First-principles data

Within r2SCAN, an O atom (bonded to 2 In and 2 Zn; 2.85 Å from the defect) (the lower in shift of 2 such) at an O vacancy with one H 2.4 Å away (charge -1; as H on metal; the missing O was bonded to 1 In and 2 Zn; the metals nearest to the vacant site are Zn at 1.5 Å, Zn at 1.6 Å, In at 2.4 Å, Zn at 2.8 Å and Zn at 2.9 Å) in amorphous In-Ga-Zn oxide (In:Ga:Zn = 5:1:6) (remark: not checked against measurements; a learned potential made the glass; it may ionize in a larger cell; metals trap two of the electrons, and in HSE06 such forms are almost never as stable as charge +1; without the cell's charged background, about 0.2 eV higher per unit of positive charge; with the core hole its sign may differ) is found to have an initial-state O 1s core-level binding energy shift relative to the O average in the defect-free film of -0.17 eV and an initial-state contribution to the O 1s binding energy shift, referenced to the same atom with no defect present of 0.03 eV.

Within r2SCAN+rVV10, the band of the Si-O stretch of OH bonded to Si (the higher in wavenumber of 2 such; one mode per cell) at the reacting site before the step Al-O-H* + Hf(NMe2)4 → Al-O-Hf(NMe2)3* + HNMe2 (earlier: AlMe3 monomer binds at O-H and loses Me as CH4, then H2O replaces the grafted group's Me with OH, releasing CH4 (twice)) on α-cristobalite SiO<sub>2</sub>(101) slab bearing 4.9 single silanols (≡Si-OH) per square nanometer of surface (in-plane cell area of 1.6 nm²) is found to have an average bond length for the stretching mode of 1.610 Å and a Cartesian spring constant between the bonded atoms along the internuclear axis of 29.0 eV/Å².

Within r2SCAN+rVV10, Si(OEt)4 adsorbed on bare GaN(10-10) (associative (non-dissociative) adsorption at 0.55 nm⁻²) (remark: partly dissociated, with a bond stretched by over 18%) is found to have a minimum O-Ga distance between adsorbate O and surface Ga of 1.89 Å, a minimum Si-N distance between adsorbate Si and surface N of 1.77 Å, a largest change in Si-O bond length on adsorption of 0.311 Å, a largest change in C-O bond length on adsorption of 0.028 Å and a largest change in C-H bond length on adsorption of 0.010 Å.

dissociation of adsorbed cyclo[CH<sub>2</sub>CH<sub>2</sub>CH<sub>2</sub>CH<sub>2</sub>CH<sub>2</sub>CH<sub>2</sub>CHCH] into cyclo[CH<sub>2</sub>CH<sub>2</sub>CH<sub>2</sub>CHCH<sub>2</sub>CH<sub>2</sub>CHCH]* and H* on Pt(111) was studied in rev-vdW-DF2 (remark: this method missed its lab check), where its E<sub>TS</sub> − E<sub>IS</sub>, with the adsorbed reactant as initial state equals 0.95 eV and its apparent activation energy relative to the gas-phase reactant equals -0.85 eV.

Within r2SCAN, cobalt diffusion via vacancies in ZrC (space group Fm-3m) (substitutional on the C site, paired with a C vacancy, chemical potentials limited by the elemental phases or spontaneous vacancy formation, competing compounds neglected) (remark: this method missed its lab check; diffusion in real samples may be far faster) is found to have a Q with thermal equilibrium vacancies (Zr-rich limit) of 2.16 eV and a Q with thermal equilibrium vacancies (C-rich limit) of 3.30 eV.

An O atom (bonded to 3 In and 1 Zn; 2.53 Å from the defect) at an O vacancy holding one H (charge +1; as H on metal; the missing O was bonded to 4 In; nearest metals In at 2.1 Å, In at 2.3 Å, In at 2.3 Å, In at 2.5 Å and In at 3.1 Å) in amorphous In-Ga-Zn oxide (In:Ga:Zn = 3:1:1) was studied in r2SCAN (remark: such values missed their lab check; a learned potential made the glass; the sign means little, as η is near 1), where its nuclear quadrupole coupling constant C_Q of ¹⁷O equals -1.46 MHz and its asymmetry parameter η of the electric field gradient tensor equals 0.98.

Within ωB97X-D3(BJ), gaseous RhH(C2H4)(acac)(PH2) (acac: acetylacetonate) is found to have a molecular dipole moment of 1.77 D.

the formation of IrH(Me-amd)(SiHCl<sub>2</sub>)(CO)<sub>2</sub> from Ir(Me-amd)(CO)<sub>2</sub> and SiH<sub>2</sub>Cl<sub>2</sub> by gas-phase oxidative addition (Me-amd: N,N'-dimethylacetamidinate) was studied in ωB97M-V//ωB97X-D3(BJ) (remark: this method missed its lab check on transition metals' reaction enthalpies), where its ΔH<sub>rxn</sub> at 298 K equals -92.7 kJ mol⁻¹, its Gibbs free energy of reaction at 100 °C and 1 bar equals -24.4 kJ mol⁻¹, its Gibbs free energy of reaction at 200 °C and 1 bar equals -5.6 kJ mol⁻¹, its Gibbs free energy of reaction at 300 °C and 1 bar equals 13.1 kJ mol⁻¹ and its Gibbs free energy of reaction at 400 °C and 1 bar equals 31.7 kJ mol⁻¹.

Within r2SCAN-D4/SMD//B3LYP-D4, the Si-N bond-breaking reaction in wet etching of silicon nitride by aqueous F⁻ (cluster model Si(NH<sub>2</sub>)<sub>3</sub>-NH<sub>2</sub>) (1 M etchant, 6 more waters treated explicitly, associative channel) (remark: this method missed its lab check; the change with temperature is unreliable; ωB97M-V's Si-N barriers are far below those from measured etch rates) is found to have a common logarithm of the transition-state theory (TST) rate per bond per second in 1 molar etchant at 80 °C of 5.7.

the reaction cyclo[C(CHCH2)CHCHCHCH]* → cyclo[C(CHCH)CHCHCHCH]* + H* on Al/Ru-terminated RuAl(110) was studied in harmonic transition-state theory on optB88-vdW//rev-vdW-DF2 (remark: the same calculation in rev-vdW-DF2 missed its lab check on barriers), where its log10 of the forward rate coefficient in s⁻¹ at 200 °C equals 11.2, its log10 of the forward rate coefficient in s⁻¹ at 300 °C equals 11.5, its log10 of the forward rate coefficient in s⁻¹ at 400 °C equals 11.8 and its log10 of the reverse rate constant in s⁻¹ at 300 °C, per site at unit coverages equals 8.7.

Within PBEsol, diffusion of tantalum-site rhenium via tantalum vacancies in bcc Ta (path: the lowest for long-range travel) (remark: this method missed its lab check) is found to have a ΔP<sub>min</sub>, lowest principal value of the transition-state elastic dipole tensor less the orientational average of the ground-state one (P > 0 for expansion) of 0.9 eV, an intermediate principal value of the saddle-point elastic dipole tensor relative to the orientation-averaged ground state (positive = expansive) of 1.5 eV and a highest principal value of the activation elastic dipole tensor (saddle point minus orientation-averaged ground state, positive for expansion) of 1.5 eV.

One N2 molecule in amorphous MgAl2O4 (at one cell's bottleneck, centred 1.59 Å from the nearest atom of the undisturbed glass, closest contact N to Mg 2.17 Å) was studied in PBE0-D3(BJ) on r2SCAN+rVV10 geometries (remark: not checked against measurements; a learned potential made the glass; bonds of the glass change; what the saddle joins is unconfirmed; a lower path may be missing; the top is approximate, as no saddle converged), where its E<sub>a</sub> for permeation (highest transition state on the easiest route through the glass vs. the free gas) equals 3.78 eV and its activation energy for diffusion, from the most stable site to the top of the easiest path through the glass equals 3.25 eV.

Within r2SCAN on HSE06 geometries, the Ir<sub>Si</sub> defect in beta-Si<sub>3</sub>N<sub>4</sub> (space group P6<sub>3</sub>/m) (charge -2, spin 1/2, about C1 symmetry, nucleus: N with 2 Si at 1.64 Å and 1 Ir at 2.14 Å, 2.14 Å from the atom with the most spin) (remark: the ground state is unsure) is found to have a ¹⁴N nuclear quadrupole coupling constant of -1.49 MHz and a ∫(ρ↑ − ρ↓) dV over the atom's Voronoi cell of 0.115 electrons.

The v<sub>Zr</sub> defect in ZrSiO<sub>4</sub> (space group I4<sub>1</sub>/amd) (charge -1, spin 1/2, about C1 symmetry, nucleus: Zr with 8 O at 1.98 to 2.38 Å, 2.38 Å from the atom with the most spin) was studied in HSE06 (remark: this charge is never the stable one; the state is in doubt; the isotropic part is numerically unsure by about 3 MHz; the isotropic part lacks core polarization), where its smallest-magnitude principal value of the ⁹¹Zr hyperfine tensor equals 7.01 MHz, its A(⁹¹Zr) principal value (middle in magnitude) equals 7.34 MHz and its A(⁹¹Zr) principal value (largest in magnitude) equals 8.11 MHz.

Within HSE06 on r2SCAN geometries, an H atom (neighbours Zn at 1.62 Å (which has 3 O), Zn at 1.87 Å (4 O), In at 2.32 Å (4 O); nearest O at 2.47 and 2.60 Å) at an O vacancy holding one H (charge -1; as H on metal; the missing O was bonded to 2 In and 1 Zn; nearest metals Zn at 1.9 Å, In at 2.1 Å, In at 2.2 Å, Zn at 2.6 Å and Zn at 2.9 Å) in a-In-Zn-O (cation ratio In:Zn = 1:3) (remark: such values missed their lab check, which had only other elements; a learned potential made the glass; it may ionize in a larger cell; metals trap two of the electrons, and in HSE06 such forms are almost never as stable as charge +1) is found to have an electric quadrupole coupling constant C_Q of the ²H nucleus of 0.063 MHz and an asymmetry parameter η of the electric field gradient tensor of 0.34.

Within LAK on r2SCAN geometries, an O atom (neighbours Zn at 1.95 Å (which has 4 O), Zn at 1.99 Å (3 O), In at 2.11 Å (5 O), In at 2.34 Å (6 O); 2.7 Å from the defect) at an O vacancy holding two H (charge 0; as two H on metals; the missing O was bonded to 1 In and 3 Zn; nearest metals Zn at 1.9 Å, Zn at 2.0 Å, In at 2.1 Å, Zn at 2.7 Å and Zn at 2.9 Å) in a-In-Zn-O (cation ratio In:Zn = 1:2) (remark: such values missed their lab check; a learned potential made the glass) is found to have a nuclear quadrupole coupling constant C_Q of ¹⁷O of 1.60 MHz and an asymmetry parameter η of the electric field gradient tensor of 0.09.

The Pb<sub>Al</sub> defect in corundum (Al<sub>2</sub>O<sub>3</sub>) (charge 0, spin 1/2, about C3 symmetry, nucleus: O with 3 Al at 1.81 to 1.94 Å and 1 Pb at 2.10 Å, 2.1 Å from the atom with the most spin, mean of 3 alike) was studied in PBEsol on HSE06 geometries, where its isotropic part of the ¹⁷O hyperfine tensor equals -75.6 MHz, its ¹⁷O anisotropic hfi parameter (A∥ − a)/2 equals -25.9 MHz, its C<sub>Q</sub>(¹⁷O) equals 1.86 MHz and its ∫(ρ↑ − ρ↓) dV over the atom's Voronoi cell equals 0.152 electrons.

Within r2SCAN+rVV10, the etch step Br2(g) → Br (on a further H) + Br (on a further Si), with the surface's Si-Si and Si-H parted, which frees HBr, with the surface's Si-H formed (the first reaction of Br2 near the Si-Si back bond of (*Si)2SiBr2; once the site has reacted with 1 HBr) on Si(111) capped by a monolayer of H, one on each topmost Si (surface area of 1.15 nm² per cell) (remark: not checked against measurements) is found to have a reactant adsorption energy before reaction (negative means binding) of -0.41 eV and an energy of reaction, separated reactants to product of -0.09 eV.

A Zn atom (bonded to 4 O; 3.11 Å from the defect) at interstitial H (charge -1; as a hydroxyl; nearest metals Zn at 2.5 Å, In at 2.7 Å, In at 2.8 Å, In at 3.0 Å and Zn at 3.1 Å) in non-crystalline In–Ga–Zn oxide with [In]:[Ga]:[Zn] = 2:1:2 was studied in HSE06 on r2SCAN geometries (remark: such values missed their lab check; a learned potential made the glass; metals trap two of the electrons, and in HSE06 such forms are almost never as stable as charge +1; includes a lasting rearrangement of the glass), where its C_Q(⁶⁷Zn) equals -27.0 MHz.

Within ωB97M-V/SMD//B3LYP-D4, the oxidation of the Ge–Si bond in Ge(OH)<sub>3</sub>-SiH<sub>3</sub> (a cluster model of SiGe) by aqueous H<sub>2</sub>O<sub>2</sub> in the presence of F⁻ (microsolvated by 3 additional waters, 1 M etchant with its components preassociated, oxidation via a stepwise route) (remark: this method missed its lab check; B3LYP-D4 and ωB97M-V disagree, so the saddle may be misplaced; ωB97M-V's barriers for Ge and SiGe are far above those from measured etch rates) is found to have a maximum Gibbs energy rise from the reactants or any minimum to a later transition state at 25 °C of 89.3 kJ mol⁻¹ and a log10 of the per-bond transition state theory rate in s⁻¹ at 25 °C with 1 M preformed etchant complex of -2.9.

the gas-phase metathesis reaction Zr(N(CH<sub>3</sub>)<sub>2</sub>)4 + Si<sub>2</sub>H<sub>6</sub> ⟶ ZrH(N(CH<sub>3</sub>)<sub>2</sub>)3 + CH<sub>3</sub>N(CH<sub>3</sub>)SiH<sub>2</sub>SiH<sub>3</sub> was studied in ωB97X-D3(BJ), where its ΔS‡ (298 K, 1 bar, singlet path, vs. separated reactants) equals -205.3 J/(mol K) and its ZPE contribution to ΔH‡ relative to the separated reactants on the singlet surface equals 12.8 kJ mol⁻¹.

a SnS<sub>2</sub> monolayer on a polar CuBiP<sub>2</sub>S<sub>6</sub> monolayer (cells: √3×√3 on 1×1, rotation: 30°, strained to fit: polar layer, its dipole: away from SnS<sub>2</sub>, its contact side: without Cu) was studied in r2SCAN+rVV10 (remark: not checked against measurements), where its valence-band offset ΔE<sub>v</sub> (SnS<sub>2</sub> minus polar layer) equals -0.690 eV, its SnS<sub>2</sub> VBM vs. vacuum below the polar layer equals -6.790 eV, its conduction-band offset (CBO) of SnS<sub>2</sub> with respect to the polar layer equals -1.026 eV and its conduction band minimum of SnS<sub>2</sub> relative to the vacuum level below the polar layer equals -4.819 eV.

Within LAK ΔSCF on r2SCAN geometries, an In atom (neighbours O at 2.09, 2.11, 2.17, 2.25, 2.30 and 2.37 Å; nearest metal In at 3.21 Å) in amorphous In<sub>2</sub>O<sub>3</sub> (a-In<sub>2</sub>O<sub>3</sub>) (quenched sample no. 5, free of defects) (remark: not checked against measurements; a learned potential made the glass) is found to have an In 3d core-level binding energy shift relative to the In average in the defect-free film of -0.12 eV.

The reaction HCl(g) → HCl(surface, split or whole) on HCl/a-HfO<sub>2</sub> (coverage 10.0 nm⁻², clean starting surface) (surface area of 1.20 nm² per cell) was studied in RPBE//r2SCAN+rVV10 (remark: not checked against measurements; a rebuilt layer, which a real surface needn't reach; one patch of a glass that a learned potential made), where its coverage-averaged reaction energy, 0 → this coverage equals -0.66 eV and its mean energy of reaction for raising the coverage from 7.5 per nm² to this value equals -0.37 eV.

Within HSE06 on r2SCAN geometries, an In atom (bonded to 6 O; 2.33 Å from the defect) at an O vacancy (charge +2; the missing O was bonded to 4 In; nearest metals In at 2.2 Å, In at 2.3 Å, In at 2.4 Å, In at 2.8 Å and Zn at 3.2 Å) in a-In-Zn-O (cation ratio In:Zn = 1:1) (remark: such values missed their lab check, which had only other elements; a learned potential made the glass) is found to have a C_Q(¹¹⁵In) of -222 MHz.

Within transition-state theory on r2SCAN+rVV10, a single Cu adatom on Mo(110) with 0.25 ML Au substituted into the top layer (remark: not checked against measurements; the added element's arrangement is assumed; the prefactor is assumed, and may be tenfold off) is found to have an exchange rate per path with a surface atom at 25 °C of 22000 s⁻¹, an exchange rate per path with a surface atom at 100 °C of 1.4e+06 s⁻¹, an exchange rate per path with a surface atom at 250 °C of 1.7e+08 s⁻¹ and an exchange rate per path with a surface atom at 400 °C of 2.5e+09 s⁻¹.

A surface Ge atom (bonded to 3 Ge, and to N of the adsorbate; 0.4 Å below the adsorbate-free surface's top heavy atom) beside the adsorbed product of the step SiH(NMe2)3 → SiH(NMe2)2* + NMe2* on p(2×2) asymmetric-dimer reconstruction of clean Ge(100) (adsorbed at an areal density of 0.78/nm²) was studied in r2SCAN+rVV10 (remark: the product may have lower forms), where its minimum bond distance r<sub>min</sub>(Ge–Ge) equals 2.47 Å, its longest Ge-Ge bond distance equals 2.56 Å and its substrate–adsorbate bond distance d(Ge–N) equals 1.87 Å.

Within CCSD(T)//ωB97X-D3(BJ), the gas-phase reaction Sn(CH<sub>3</sub>)<sub>4</sub> + HCl → Sn(CH<sub>3</sub>)<sub>3</sub>Cl + CH<sub>4</sub> is found to have a ΔH<sub>rxn</sub> at 298 K of -124.9 kJ mol⁻¹.

The reaction Si-H + CH3OH → Si-OCH3 + H2 of one molecule with one Si-H bond in hydrogenated a-Si containing 10 atomic percent hydrogen (represented by H<sub>12</sub>Si<sub>108</sub>) (single Si–H bond (1.5 Å) chosen for a low TS energy, attacked Si with neighbours H at 1.50, Si at 2.35, Si at 2.45, Si at 2.49 Å, leaving H with 1 Si neighbours) was studied in r2SCAN on r2SCAN+rVV10 geometries (remark: not checked against measurements; a learned potential made the glass; some cells of the glass have a lower form; counted from a lower form of the glass), where its relative energy ΔE of the reactant complex (free gas + empty glass = 0) equals -0.08 eV.

Within r2SCAN+rVV10 with HSE06 band edges, the Pd<sub>i</sub> defect in cubic CdTe (remark: a lower state may be missing; such peaks were too low in GaN) is found to have a PL peak position for radiative electron capture by the +1 charge state of 1.10 eV.

An O atom (neighbours Ga at 1.83 Å (which has 4 O), In at 2.11 Å (5 O), In at 2.13 Å (4 O); 2.59 Å from the defect) at an O vacancy holding one H (charge +1; as H on metal; the missing O was bonded to 3 In; nearest metals In at 2.0 Å, In at 2.1 Å, In at 2.4 Å, Ga at 3.1 Å and Zn at 3.3 Å) in non-crystalline In–Ga–Zn oxide with [In]:[Ga]:[Zn] = 2:3:1 was studied in r2SCAN (remark: such values missed their lab check; a learned potential made the glass), where its nuclear quadrupole coupling constant C_Q of ¹⁷O equals 5.23 MHz and its asymmetry parameter η of the electric field gradient tensor equals 0.56.

Within r2SCAN, an In atom (bonded to 6 O at 2.12 to 2.30 Å) (the higher in coupling of 2 such) in a-In-Zn-O (cation ratio In:Zn = 2:1) (quenched sample no. 8, free of defects) (remark: such values missed their lab check, which had only other elements; a learned potential made the glass) is found to have a C_Q(¹¹⁵In) of 190 MHz and an asymmetry parameter η of the electric field gradient tensor of 0.55.